At the r2SCAN+rVV10 level, the reaction GeCl3* + H* → GeCl2* + HCl(g) (elimination from an adsorbed fragment; the group's Cl leaves with the other site's H) at neighbouring atoms of two dimers in one row (Ge-GeCl3 and Ge-H) on otherwise H-covered Ge(001)-2×1 (2.56 nm² cell) shows a transition-state interatomic distance of the Cl–H bond made in the reaction of 1.39 Å, a R(Ge-Cl) in the transition-state geometry, bond broken of 3.06 Å, a R(Ge-H) in the transition-state geometry, bond broken of 2.02 Å and a lower bound on the TS imaginary frequency of 98 cm⁻¹.